DFT results

- SeTi2 in C2/m: hybrid DFT (HSE06) (remark: doubtful: it includes the strain energy of another functional's geometry) formation energy -0.9 eV/atom
- SrRu2SiP in I4mm: DFT-PBEsol formation energy -0.8 eV/atom
- AsScTeY in R3m: DFT-PBEsol formation energy -1.4 eV/atom
- BaCaCo5Ge4 in Cm: GAM (remark: doubtful: it includes the strain energy of another functional's geometry) formation energy 0.0 eV/atom
- Ga3InSSe2Te in Pm: DFT (r2SCAN) (remark: doubtful: it includes the strain energy of another functional's geometry) formation energy -0.6 eV/atom
- BaMgAuZn in R3m: rev-vdW-DF2 (remark: doubtful: it includes the strain energy of another functional's geometry) formation energy -0.5 eV/atom
- Fe2Ga2S5 in P6_3/mmc, two-dimensional structure, layer number N = 1: SevenNet-l3i5 (machine-learned potential) (remark: not the ground state; doubtful: it includes the strain energy of another functional's geometry) formation energy -0.5 eV/atom
- Ga2SnTe in I-42d: PET-OMat-S (machine-learned potential) formation energy -0.2 eV/atom
- Ti2Co3Si in P63/mmc: MACE-MPA-0 (machine-learned potential) formation energy -0.6 eV/atom
- U4ReOsAl6 in P-3m1: N12 (remark: doubtful: it includes the strain energy of another functional's geometry) formation energy -0.2 eV/atom
- Pd9Sb2Ta in P4/mmm: r2SCAN+SOC formation energy -0.4 eV/atom
- La4N2O in R-3m: hybrid DFT (HSE06) (remark: doubtful: it includes the strain energy of another functional's geometry) formation energy -1.6 eV/atom